DFT results

formula & space group & theory & remark & formation energy [eV/atom] & experiment \\
\hline
AlIn$_3$As$_2$Sb$_2$ & Pmm2, No. 25 & DFT-r2SCAN & - & -0.31 & - \\
Be$_2$Si$_2$P$_3$As & C2, No. 5 & PET-OMat-S (machine-learned potential) & - & -0.35 & - \\
NiTaGe$_2$ & P4/mmm, No. 123 & mBEEF & - & 0.01 & - \\
AuScO$_2$ & R$\bar{3}$m, No. 166 & vdW-DF2 & - & -2.56 & - \\
Bi2Ge2O7 & C2/m & r2SCAN+D3(BJ)-ATM & - & -1.61 & - \\
As2Se3 & Pnma & DFT (LDA) & doubtful: it includes the strain energy of another functional's geometry & -0.07 & As2Se3 (phase not stated): formation enthalpy = -103 kJ/mol (single crystal, 298.15 K, uncertainty 21 kJ/mol, direct synthesis calorimetry) \\
ZnLiNaS$_2$ & P3m1, No. 156 & DFT-PBEsol & - & -1.08 & - \\
InAlOs$_2$O$_8$ & P$\bar{1}$, No. 2 & DFT-HSE06 & doubtful & -1.48 & - \\
NbHfC & Fmmm, No. 69 & DFT-r2SCAN & - & -0.26 & - \\
ZrY$_4$ & I4/m, No. 87 & DFT-HSE06 & - & 0.13 & - \\
Al$_2$TiNi & P3m1, No. 156 & OFR2 & - & -0.17 & - \\
In$_4$HgAs$_4$Se & R3m, No. 160 & rVV10 & doubtful: it includes the strain energy of another functional's geometry & -0.17 & - \\
Mg2CuI6 & C2/m & rVV10 & - & -1.05 & - \\
CuLi$_2$AsS$_4$ & I$\bar{4}$2m, No. 121 & SCAN+rVV10 & - & -0.77 & - \\
CuAuZr$_2$ & Pmm2, No. 25 & DFT-r2SCAN & - & -0.30 & - \\
RuMo5Al2 & P-4m2 & DFT-PBEsol & - & -0.22 & - \\
InCuBaSi$_2$ & I$\bar{4}$m2, No. 119 & DFT-r2SCAN & - & -0.25 & - \\
RhScSi & P$\bar{6}$2m, No. 189 & DFT-r2SCAN & - & -1.15 & - \\
Ag$_2$SrSe$_2$ & I4/mmm, No. 139 & PET-OMat-S (machine-learned potential) & - & -0.81 & - \\
InCuMgTe$_3$ & Cm, No. 8 & optPBE-vdW & doubtful: it includes the strain energy of another functional's geometry & -0.46 & - \\
GaOsNbSr & F$\bar{4}$3m, No. 216 & DFT-HSE06 & - & 0.28 & - \\
NbMo2Si6 & C222 & PET-MAD-S 1.6 (machine-learned potential) & - & -0.45 & - \\
Be$_3$HgS$_3$Te & R3m, No. 160 & DFT-PBEsol & - & -0.70 & - \\
LaCuAlSi2 & I-4m2 & LDA+SOC & doubtful: it includes the strain energy of another functional's geometry & -0.52 & - \\